| compound | symmetry | functional | G [GPa] | E [GPa] | Poisson's ratio (μ) | crystallographic density D_x [g cm⁻³] | hydrostatic bulk modulus [GPa] | elastic anisotropy index Aᵁ |
|---|---|---|---|---|---|---|---|---|
| barium indium silicide Ba8In2Si | C2/m, monoclinic | DFT (r2SCAN) | 9.5 | 23.8 | 0.25 | 4.54 | 15.1 | 0.68 |